Calculated properties

| Crystal | Space group | Case | Method | Remark | Result | observed |
|---|---|---|---|---|---|---|
| MnFeSSe | No. 25 | 2D form, 1 ML | DFT (LDA) | doubtful: it includes the strain energy of another functional's geometry | enthalpy of formation -0.40 eV per atom | - |
| sphalerite-type CdSe | - | - | DFT-PBE | - | lattice parameter a 6.184 Å | a = 6.05 Å (cubic, 300 K) |
| CdSnF6 | No. 148 | neutral Cd on the Sn site (Cd_{Sn}), (0001)-oriented, in-plane biaxial strain of +1.2%, supercell size 32 atoms | revPBE | doubtful | total magnetic moment per cell 1.997 Bohr magnetons | - |
| Ge4Si | C2/m | - | DFT-PBE | - | lattice parameter a 6.988 Å; b-axis length 4.037 Å; unit-cell edge length c 16.59 Å | - |